First-principles data

beta-silicon nitride [P63/m], rhenium-for-silicon substitution, charge +2, spin 1/2, about Cs symmetry, nucleus: Re with 4 N at 1.84 to 1.87 Å, part of the defect and with the most spin by r²SCAN on HSE06 geometries (remark: transition-metal guests' couplings missed their lab check; the orbital term is left out, and may be large) -> anisotropic ¹⁸⁷Re hyperfine constant b (A∥ = a + 2b) 172 MHz